compound & case & functional & result \\
\hline
cubic GaSb & H$_\text{i}$-H$_\text{i}$ pair, defect charge 0, near-Cs geometry, strictly C1 & PBEsol at r2SCAN's lattice & H-H bond distance at the defect in a 64-site cell with one k-point 0.784 Å \\
fluorite CaF$_2$ & H$_\text{i}$-H$_\text{i}$ pair, 0 charge state, D$_{3d}$ symmetry & PBEsol at r2SCAN's lattice & hydrogen–hydrogen bond distance in the defect centre 0.753 Å \\